{"formula": "InGaSc2N4", "sg": "#156", "xc": "PBE", "lowest optical phonon at the zone centre (negative if imaginary) [cm⁻¹]": 74.41}
{"formula": "hexagonal WO3", "sg": "#191", "xc": "PBEsol", "remark": "doubtful", "hole mass (harmonic mean over directions) [m_e]": 1.859}
{"formula": "Ta2HfNbV2C4", "sg": "#6", "xc": "MACE-MPA-0 (machine-learned potential)", "formation energy [eV per atom]": -0.5}
{"formula": "GeSb2Se2Te2", "sg": "#119", "xc": "PBEsol", "lattice constant a [Å]": 5.818, "lattice constant c [Å]": 11.79, "density [g/cm³]": 6.067, "mean distance to the nearest neighbour [Å]": 2.877}